Computed values

compound & symmetry & theory & result \\
\hline
ZrSi2 & Pnma & r2SCAN & nearest-neighbour spacing d(Si–Si) 2.43 angstrom; d_NN(Zr–Si) 2.75 angstrom \\
TaNbW & Fmm2, #42 & r2SCAN & d_NN(Ta–W) 2.75 angstrom; d_NN(Nb–W) 2.77 angstrom \\